Simulation summary

formula	case	method	remark	energy of mixing from HfSn2Se6 and HfSn2Te6 as such sheets [meV/atom]
HfSn2TeSe5	sheet	PET-MAD-S 1.6 (machine-learned potential)	-	4.917
HfSn2Te3Se3	two-dimensional structure	r2SCAN	doubtful: it includes the strain energy of another functional's geometry	3.638